Crystal; Case; Functional; Remark; net growth per cycle (GPC) of Ni at 300 °C [atoms/nm²]; net growth per cycle (GPC) of Si at 300 °C [atoms/nm²]
thermal ALD of Ni2Si on Ni-terminated δ-Ni2Si(100) (axes b < a < c) from Ni(iPr-dad)2, then Si3H8; doses: 10 Pa for 2 s then 100 Pa for 10 s, with 5 s purges, iPr-dad: 1,4-diisopropyl-1,4-diazabutadiene; a mean-field microkinetic model on optB88-vdW//rev-vdW-DF2 (worse than guessing on published processes); "this model missed its lab check; growth from the precursor alone may be false; the model has no sink for the precursor's carbon, so any that stays limits growth; saturation is unsure, as dense layers rebuild the surface; unlimited, CVD-like growth from an endless supply of gas, off the film's composition, with solid C favoured; the amount may depend on the film's assumed reach"; 43; 87